| compound | space group | theory | bulk modulus K [GPa] |
|---|---|---|---|
| Sc2GeSe4 | C2/m, #12 | PET-MAD-S 1.6 (machine-learned potential) | 51 |
| SiSeSF5 | Cm, #8 | rVV10 | 36 |